Simulation summary

triclinic Al3Ga3PN5 (P1) by LDA (remark: doubtful: it includes the strain energy of another functional's geometry) → formation energy referenced to the Cm phases of Ga6PN5 and Al6PN5 4.732 meV atom⁻¹